* MoVS2Se2 (P-6m2, hexagonal), -1.2% isotropic strain within the (0001) plane: SCAN net spin moment 0.17 μB/atom
* Sb2SeTe2, sheet: PBE0@PBE calculated energy gap 1.67 eV
* WMo3S8 (Pmm2), -1% biaxial strain in the (010) plane: GFN1-xTB (tight binding) (remark: doubtful: it relaxed to a cell whose proportions differ from the given one's by over 8%) E(ε) − E(0) 2.240 meV per atom, ⟨σ_∥⟩ (tension positive) -2.080 GPa
* gallium aluminum antimonide GaAl2Sb3 (I-4m2, tetragonal), -1% [001] uniaxial strain: DFT-r2SCAN hole effective mass m_h* harmonically averaged over directions 0.156 m_0
* MgAg2SiS4 (I-4, tetragonal): DFT-PBEsol hole effective mass m_h* harmonically averaged over directions 1.074 m_0
* ordered In0.5Ga0.5Se (I222, orthorhombic), +1% uniaxial deformation along [010], cell otherwise fixed: DFT-PBEsol average nearest-neighbor distance 2.663 Å, minimum first-shell distance around Ga 2.445 Å, longest center-to-vertex distance in the Ga coordination polyhedron 3.379 Å
* osmium lithium silicide Os4Li3Si3 (C2/m, monoclinic): revTPSS (remark: doubtful: the average over energy may be far from the value at the Fermi level itself, and can even change the other way) electronic density of states near the Fermi level (within about 0.2 eV) 0.544 states/eV per atom
* B1 magnesium sulphide, +2% (001) biaxial strain, out-of-plane dimension fixed: DFT (LDA) softest optical mode frequency at q = 0 (negative if unstable) 208.5 cm^-1, ε_∞ (isotropic average) 5.511, polarization-averaged long-wavelength refractive index 2.348, double refraction (n_e − n_o) -0.012; vs measured: unstrained MgS (B1, Fm-3m): refractive index 2.271 (at 589 nm); unstrained MgS (rock-salt, Fm-3m): electronic permittivity 5.11
* lutetium indium niobium oxide Lu4InNbO10 (Cc, monoclinic): SevenNet-0+D3(BJ) (machine-learned potential) heat of formation -3.10 eV per atom
* ordered Sn0.0625Ge0.3125Si0.625 (P1, triclinic), -1.2% [010] uniaxial strain: GFN1-xTB (tight binding) volume per atom 23.1 Å3/atom
* hafnium niobium titanium oxide HfNbTi2O8 (Cmm2, orthorhombic), at p = 2.5 GPa: DFT-PBEsol longest center-to-vertex distance in the O coordination polyhedron 2.064 Å, change in cell volume -1.087 %
* ordered Mg0.5Zn0.5O (P-3m1, trigonal): PET-MAD-S 1.6 (machine-learned potential) volume per atom 9.5 Å3/atom
* ruthenium nickel silicide RuNiSi4 (P4/mmm, tetragonal): DFT-PBEsol (remark: without LO-TO splitting) ω_max(Γ) 394 cm^-1
* Al2SeS (P-6m2): DFT (LDA) elastic stiffness c13 12.00 GPa, elastic stiffness c33 39.15 GPa, elastic stiffness c44 9.74 GPa, Poisson's ratio (Hill) 0.252
* ordered In0.5Ga1.5O3 (R3, rhombohedral), +2% isotropic strain within the (0001) plane: DFT (LDA) hole effective mass m_h* harmonically averaged over directions 2.304 m_0, E(ε) − E(0) 10.53 meV per atom, ⟨σ_∥⟩ (tension positive) 8.444 GPa
* lanthanum yttrium oxide (LaYO3) (P-3m1, trigonal): DFT-PBE cell parameter a 3.810 Å, unit-cell parameter c 12.09 Å, mass density 6.030 g/cc, average nearest-neighbor distance 2.359 Å